Computed values

Compound, Symmetry, Case, Theory, Remark, Result
F-modified Ge(100) (4.7 F atoms/nm² added to the clean p(2×2) buckled-dimer surface), -, "recoil ejection of GeF from the surface, GeF recoiling as a unit along the outward normal, bound to the surface by 3 Ge–Ge bonds, its Ge initially 1.64 Å below the uppermost atom, 1.28 nm² supercell at 0 K", r²SCAN molecular dynamics, not checked against measurements, "kinetic energy left in the outward centre-of-mass motion of GeF once free of the surface, estimated for a recoil of 6.046 eV 0.06 eV; kinetic energy left in the outward centre-of-mass motion of GeF once free of the surface, estimated for a recoil of 6.379 eV 0.44 eV; kinetic energy left in the outward centre-of-mass motion of GeF once free of the surface, estimated for a recoil of 6.942 eV 0.96 eV"
amorphous In-Zn oxide (In:Zn = 2:1), -, "Zn atom (bonded to 4 O at 1.94 to 2.06 Å), defect-free, quenched sample 8", r2SCAN, "such values missed their lab check; a learned potential made the glass; the sign means little, as η is near 1", C_Q (e²qQ/h) of ⁶⁷Zn 16.2 MHz; EFG asymmetry parameter η 0.91
non-crystalline InGaZnO4, -, "O atom (neighbours Ga at 1.84 Å (which has 4 O), In at 2.23 Å (4 O), Zn at 2.35 Å (5 O), In at 2.40 Å (6 O); 5.22 Å from the defect) at an O vacancy holding one H (charge 0; as H on metal; the missing O was bonded to 3 In; nearest metals In at 2.0 Å, In at 2.2 Å, In at 2.3 Å, Zn at 3.1 Å and In at 3.1 Å)", HSE06 on r²SCAN geometries, not checked against measurements; a learned potential made the glass; the structure isn't a minimum in HSE06; it may ionize in a larger cell; this form is never the stable one in HSE06, Fermi contact coupling A_iso of ¹⁷O -40.4 MHz; principal ¹⁷O HFCC (smallest in magnitude) -32.8 MHz; oxygen-17 principal hyperfine parameter A of intermediate magnitude -33.1 MHz; ¹⁷O HFC tensor principal value of greatest magnitude -55.2 MHz
intermediate of the gas-phase oxygen transfer Ru(CO)3 + N2O → RuO(CO)3 + N2, -, "singlet, in which the incoming O or N is bound to a CO's carbon, off the path", ωB97X-D3(BJ), -, S − S(separated reactants) at 298 K and 1 bar -150.1 J/(mol K); Ru–N bond length (additional bond between the reactants) 2.11 Å; MBO(Ru–N) for the additional bond between reactants 1 and 2 0.28; C–O bond length (additional bond between the reactants) 1.19 Å; MBO(C–O) for the additional bond between reactants 1 and 2 1.99; Hirshfeld fragment charge (first reactant) 0.12 e
wurtzite AlN, P63mc, "vacant N site next to Mg incorporated on the Al sublattice (Va_N–Mg_Al), charge -1, spin 1/2, about Cs symmetry, nucleus: N with 3 Al at 1.85 Å and 1 Mg at 2.07 Å, 4.87 Å from the atom with the most spin", r²SCAN on HSE06 geometries, -, ¹⁴N nuclear quadrupole coupling constant -0.44 MHz; integrated spin magnetization in the atom's Voronoi volume 0.007 electrons
"amorphous mixed oxide of indium, gallium and zinc in the atomic proportions 1:4:1", -, "O atom (neighbours Ga at 1.81 Å (which has 4 O), Ga at 1.88 Å (5 O), Zn at 2.07 Å (5 O)), pristine, quenched model 5, 1 eV broadening, energies calibrated against the measured ZnO peak", r²SCAN with half a core hole, not checked against measurements; a learned potential made the glass, maximum cross-section σ_max of the 1st of 4 O K-edge absorption peaks 0.90 Mb; σ_abs at O K-edge peak 2 of 4 1.21 Mb; oxygen K-edge X-ray absorption cross section at peak 3 of 4 0.83 Mb; maximum cross-section of the 4th of 4 peaks in the O K-edge absorption spectrum 0.49 Mb
an O vacancy with added H near the interface of amorphous HfO2 on amorphous Al2O3, -, 1.9 Å into the amorphous HfO2 from interface 1, r2SCAN, one site in one model; the defect moves or rebonds away from this site; a lower structure may be missing; not checked against measurements, "energy required to remove the H atom to a free atom, with the Fermi level at midgap of amorphous HfO2 1.38 eV"
interstitially dissolved oxygen just under the stepped (211) face of rhodium, -, "most favorable subsurface site in the top 2.15 Å for the most weakly adsorbed atom at a coverage of 9.9 O atoms per nm² (7 per supercell), the rest left on the surface", rev-vdW-DF2, "this method missed its lab check on pure metals; metastable, as a structure with another adatom moved lies lower", energy relative to adsorbed O 1.34 eV
gas-phase oxidative addition RhCp(CO) + HBr → RhHCpBr(CO), -, -, ωB97X-D3(BJ), -, ΔS_rxn at 298 K and 1 bar -152.6 J/(mol K); zero-point energy correction to the reaction enthalpy 14.1 kJ mol⁻¹
"solid Ga2(C5H9O2)2(C4H9)4 (C5H9O2 has SMILES [O-]CC1CCCO1, C4H9 has SMILES [CH2-]C(C)C)", -, "1-formula-unit primitive cell of a hypothetical P-1 molecular crystal, packed as in the analogous Al compound", rev-vdW-DF2, "this method missed its lab check on differences between like compounds; melting and decomposition are ignored; this method overstates metal-organics' vapor pressures, on average over tenfold; this functional's sublimation energies depend on the pseudopotentials", base-10 logarithm of the vapor pressure in Pa at 25 °C -8.2; base-10 logarithm of the vapor pressure in Pa at 150 °C 0.1; base-10 logarithm of the vapor pressure in Pa at 200 °C 2.3; base-10 logarithm of the vapor pressure in Pa at 250 °C 4.0; solid–vapour equilibrium temperature at 1 Torr 470 K
Al3InAs4, P-43m, "La incorporated on the In sublattice (La_In), ordered phase of the alloy", r2SCAN, -, "nearest-neighbour La–As distance, charge state +1 2.83 Å; off-center distance of the La dopant, charge state +1 0.37 Å; nearest-neighbour La–As distance, charge state 0 2.85 Å; off-center distance of the La dopant, charge state 0 0.07 Å"
α-cristobalite SiO2(101) with a single-silanol density of 4.9 nm⁻², -, "band of the O-H stretch of OH bonded to Hf and In (mixed with the O-H stretch of OH bonded to Hf; one mode per cell) at the reacting site after the step Hf-O-H* + InMe3 → Hf-O-InMe2* + CH4 (earlier: HfCl4 binds at O-H and loses Cl as HCl, then H2O replaces the grafted group's Cl with OH, releasing HCl (three times)), cell covering 1.6 square nanometres", r²SCAN+rVV10, not checked against measurements; the product may have lower forms, "infrared intensity I_⊥ (per cell, field perpendicular to the surface plane) 9.8 km/mol"
one F atom on free-standing pristine graphene, -, -, r²SCAN+rVV10, bonds of the sheet break open; the atom probably desorbs more easily than it passes, ΔZPE (transition state minus adsorbed state) for passage through the sheet 0.02 eV
B3 AlAs, -, "Al antisite on the As site (Al_As), total magnetic moment 0 μB for q = +4 and 1 μB for q = +3", HISS + one-dimensional multiphonon theory with HSE06 coupling, "one charge is never the lowest (negative U); the repulsion is overstated; such values missed their lab check badly, and real capture can be far faster", "direct multiphonon-emission cross section for valence-band hole capture at 300 K, q = +3 1.5e-19 cm²"
NbB2, P6/mmm, interstitial O diffusion, PBEsol on rescaled r²SCAN geometries, "not checked against measurements; the real crystal is probably full of vacancies, unlike this ideal one", diffusion barrier in the (001) plane without zero-point correction 0.87 eV; activation energy for migration in the (001) plane including r2SCAN zero-point energy 0.83 eV
oxidative attack of H2O2 together with HCl on the Si–Si bond of the silicon model cluster SiF3-SiH3 in water, -, "3 additional explicit water molecules, 1 M preassociated etchant, stepwise oxidation", PBE0-D3(BJ)/SMD//B3LYP-D4, "this method missed its lab check; in ωB97M-V/SMD it lies below a neighboring minimum, so is no barrier from that side", Gibbs free energy of the first transition state (Si-O bond formation and H transfer) relative to the separated reactants at 25 °C 43.7 kJ mol⁻¹
unpassivated clean GaN(10-10) surface, -, "reaction PH3(g) → PH2* + H* (dissociative adsorption; PH2 goes to the Ga atom and H to the N atom) at two bonded surface atoms (bare Ga and bare N), cell cross-section 1.32 nm² parallel to the surface", transition-state theory on ωB97M-V//r²SCAN+rVV10, r2SCAN+rVV10 missed its lab check on barriers, "common logarithm of the barrier-crossing frequency per free site, in s⁻¹, from the gas at 1 Torr and 700 °C 2.4; common logarithm of the barrier-crossing frequency per free site, in s⁻¹, from the gas at 1 Torr and 900 °C 2.6; common logarithm of the barrier-crossing frequency per free site, in s⁻¹, from the gas at 1 Torr and 1100 °C 2.7; log10 of the rate constant in s⁻¹ from the adsorbed state at 700 °C 8.2; log10 of the rate constant in s⁻¹ from the adsorbed state at 900 °C 9.1; log10 of the rate constant in s⁻¹ from the adsorbed state at 1100 °C 9.7"
gas-phase dissociative ionization e⁻ + GeH3(NHtBu) → GeH3⁺ + NHtBu + 2 e⁻, -, -, CCSD(T)//ωB97X-D3(BJ), not checked against measurements, thermochemical threshold at 0 K 11.33 eV
inward diffusion of O at the Pt(111) surface, -, "the most weakly bound atom of an adsorbed layer of 10.6 O atoms/nm² (5 per cell), with the others left on the surface, from its most stable site on the surface to that up to 2.15 Å deep", r²SCAN+rVV10 on rescaled rev-vdW-DF2 geometries, "not checked against measurements; the layer reconstructs the surface, and other reconstructions may be lower", zero-point-exclusive overall barrier height 1.88 eV
"hexagonal-phase La2O3(0001), bare", -, "band of the umbrella of CH3 bonded to Si (3 modes per cell) at the reacting site after the step SiMe3(NMe2) → SiMe3* + NMe2*, cell covering 1.2 square nanometres", rev-vdW-DF2, such values missed their lab check in r2SCAN+rVV10; the product may have lower forms, intensity-weighted mean harmonic frequency 1243 cm^-1
AlSb, F-43m, "Cl on Sb's site, neutral, Cl relaxed off the site, like an interstitial beside a vacancy, 1e20 defects/cm³", r²SCAN + T-matrix and Boltzmann transport, this method missed its lab check, average phonon-defect scattering rate at 0.5 THz due to the mass difference only 0.032 ns⁻¹; average phonon-defect scattering rate at 1 THz due to the mass difference only 0.54 ns⁻¹; average phonon-defect scattering rate at 1.5 THz due to the mass difference only 3.5 ns⁻¹; average phonon-defect scattering rate at 2 THz due to the mass difference only 14 ns⁻¹; average phonon-defect scattering rate at 3 THz due to the mass difference only 74 ns⁻¹
"monoclinic P21/c Hf0.5Zr0.5O2 with 3.12% Mg substitution on the cation sublattice and, on the O sublattice, 1.56% charge-compensating plus 1.56% uncompensated vacancies", -, "fully relaxed, single Zr16Hf15MgO62 SQS", r²SCAN+rVV10, -, effective coordination number (ECN) of O 3.4; average bond length of O 2.130 Å
the reaction 1/2 [Cu(Me-amd)]2(g) + 7/2 [AlH(CH3)2]2(g) → CuAl2(s) + Al(Me-amd)(CH3)2(g) + 4 Al(CH3)3(g) + 7/2 H2(g), -, "Me-amd: N,N'-dimethylacetamidinate", r²SCAN+rVV10//rev-vdW-DF2, "this method missed its lab check, putting depositions too far uphill", "ΔE_el for the reaction -0.12 eV; ΔG_rxn (200 °C, each gas at 1 bar) -3.47 eV; ΔG_rxn (300 °C, each gas at 1 bar) -4.11 eV; ΔG_rxn (400 °C, each gas at 1 bar) -4.75 eV"
reactant complex of the gas-phase protolysis Rh(Me-amd)(CO)2 + N2H4 → Rh(NH2NH)(CO)2 + HMe-amd, -, "singlet; HMe-amd: N,N'-dimethylacetamidine, Me-amd: N,N'-dimethylacetamidinate", ωB97X-D3(BJ), -, S − S(separated reactants) at 298 K and 1 bar -176.0 J/(mol K); Hirshfeld fragment charge (first reactant) -0.11 e
polar Pca2₁ phase of HfO2 with 12.5 cat.% La and compensating vacancies on 3.12% of O sites, -, "in-plane cell vectors of the polar phase's (111) plane scaled by +2% biaxial strain, own orientation of lowest energy, one special quasi-random Hf28La4O62 cell", r²SCAN+rVV10, not checked against measurements; the best-oriented polar phase is strongly distorted, shortest edge length of the pseudo-cubic unit cell 5.174 Å; intermediate pseudo-cubic cell parameter 5.176 Å; long-axis lattice parameter of the pseudocubic cell 5.271 Å
rutile TiO2 with 4 V for Ti and 1 Ti vacancy in 16 formula units, -, "lowest arrangement found, stress-free, space group C2", HSE06 on r²SCAN+rVV10 geometries, not checked against measurements, calculated band gap E_g 2.81 eV
gas-phase dissociative ionization e⁻ + LaH(OiPr)2 → La(OiPr)2 + H⁺ + 2 e⁻, -, -, B2GP-PLYP-D3(BJ)//ωB97X-D3(BJ), not checked against measurements, thermochemical threshold at 0 K 16.22 eV
a-InZnO (In:Zn = 1:2), -, "In atom (bonded to 4 O and 2 H; to 5 O without the defect; 2.00 Å from the defect) at an O vacancy holding two H (charge 0; as two H on metals; the missing O was bonded to 2 In and 2 Zn; nearest metals Zn at 1.9 Å, In at 2.4 Å, Zn at 2.6 Å, In at 2.8 Å and Zn at 3.0 Å)", LAK on r²SCAN geometries, "such values missed their lab check, which had only other elements; a learned potential made the glass; the sign means little, as η is near 1", ¹¹⁵In nuclear quadrupole coupling constant (C_Q) 193 MHz
bare TiN(100), -, "S atom (bonded to 2 O, and to Ti of the surface) of intact adsorbed SO2, coverage 0.86 per nm²", PBEsol ΔSCF on r²SCAN+rVV10 geometries, "its lab check passed, but had no case like this", S 2p3/2 core-level binding energy relative to E_F (calibrated against one experimental peak) 164.46 eV
near-interfacial nitrogen vacancy in the Si3N4/GaN(1-100) system, -, "6.3 Å into the GaN from interface 2, at a site bonded to 4 Ga, Fermi level at the VBM of GaN, against N2 molecules", r2SCAN, one site in one model; not checked against measurements, E_f (q = +1) 1.85 eV; E_f (q = 0) 4.20 eV; E_f (q = -1) 6.73 eV
non-crystalline Ta48N12O40, -, melted and then quenched, PBEsol, not fully relaxed; a learned potential made the glass, d_min(N–N) 2.57 Å; shortest N–O nearest-neighbor distance 2.40 Å; shortest N–Ta nearest-neighbor distance 1.92 Å; d_min(O–O) 2.30 Å; shortest O–Ta nearest-neighbor distance 1.83 Å; d_min(Ta–Ta) 2.61 Å
rutile MgF2, P42/mnm, O incorporated on the F sublattice (O_F), r²SCAN with HSE06 band edges, a charge may not be stable; an unsure finite-size correction; the carriers may be the host's own; the host's gap may be too narrow; this method missed its lab check, (+/3+) thermodynamic transition level above the valence band edge 0.03 eV; (+/3+) thermodynamic transition level below the conduction band edge 9.44 eV